DFT results

Within r2SCAN, an O atom (bonded to 2 Ga and 1 Zn; 3.93 Å from the defect) at an O vacancy (charge 0; the missing O was bonded to 3 Ga; nearest metals Ga at 1.6 Å, Ga at 1.6 Å, Ga at 2.9 Å, Zn at 3.7 Å and Ga at 3.7 Å) in amorphous GaZnO_x (Ga/Zn = 5/1) (remark: not checked against measurements; a learned potential made the glass; with the core hole its sign may differ) is found to have an O 1s binding energy shift in the initial-state approximation, relative to the O mean in the pristine film of -0.24 eV and a defect-induced initial-state shift in the O 1s binding energy of the same atom of 0.05 eV. An O atom (bonded to 1 In, 1 Ga and 2 Zn; 2.79 Å from the defect) at an O vacancy with one H 2.1 Å away (charge -1; as H on metal; the missing O was bonded to 1 In, 1 Ga and 1 Zn; the metals nearest to the vacant site are Zn at 1.5 Å, Ga at 1.6 Å, In at 2.4 Å, Ga at 3.1 Å and Zn at 3.3 Å) in amorphous multicomponent oxide with In, Ga and Zn cations in a mole ratio of 1:3:2 was studied in r2SCAN (remark: not checked against measurements; a learned potential made the glass; the structure isn't a minimum in HSE06; metals trap two of the electrons, and in HSE06 such forms are almost never as stable as charge +1; without the cell's charged background, about 0.2 eV higher per unit of positive charge; with the core hole its sign may differ), where its O 1s binding energy shift in the initial-state approximation, relative to the O mean in the pristine film equals 0.12 eV and its defect-induced initial-state shift in the O 1s binding energy of the same atom equals -0.02 eV. An O atom (bonded to 3 In; 2.82 Å from the defect) at two interstitial H from a split H2 (charge 0; as one H on metal and a hydroxyl; the metals nearest to either H are In at 1.8 Å, Zn at 2.3 Å, In at 2.6 Å, In at 2.8 Å and In at 3.2 Å) in amorphous InZnO_x (In/Zn = 5/1) was studied in r2SCAN (remark: not checked against measurements; a learned potential made the glass; with the core hole its sign may differ), where its O 1s binding energy shift in the initial-state approximation, relative to the O mean in the pristine film equals -0.26 eV and its defect-induced initial-state shift in the O 1s binding energy of the same atom equals 0.19 eV. An O atom (bonded to 1 In and 2 Ga; 3.66 Å from the defect) at interstitial H (charge +1; as a hydroxyl; nearest metals Zn at 2.3 Å, Ga at 2.6 Å, In at 2.6 Å, In at 2.7 Å and Ga at 2.9 Å) in amorphous multicomponent oxide with In, Ga and Zn cations in a mole ratio of 2:3:1 was studied in r2SCAN (remark: not checked against measurements; a learned potential made the glass; without the cell's charged background, about 0.2 eV higher per unit of positive charge; with the core hole its sign may differ), where its O 1s binding energy shift in the initial-state approximation, relative to the O mean in the pristine film equals -0.26 eV and its defect-induced initial-state shift in the O 1s binding energy of the same atom equals 0.28 eV.